Calculated properties

Compound	Case	Functional	Remark	C_Q (e²qQ/h) of ⁷¹Ga [MHz]
a-InGaO (In:Ga = 2:1)	Ga atom (bonded to 4 O; 2.94 Å from the defect) at an O vacancy holding one H (charge -1; as H on metal; the missing O was bonded to 4 In; nearest metals In at 2.1 Å, In at 2.2 Å, In at 2.3 Å, In at 2.4 Å and Ga at 2.7 Å)	HSE06 on r²SCAN geometries	such values missed their lab check; a learned potential made the glass; it may ionize in a larger cell; metals trap two of the electrons, and in HSE06 such forms are almost never as stable as charge +1	21.6